Compound, Symmetry, System, Functional, Average DOS within approximately ±0.2 eV of the Fermi level [states/eV per atom]
ScAu2(001) surface, I4/mmm, slab thickness = 8.8 Å, WC, 0.855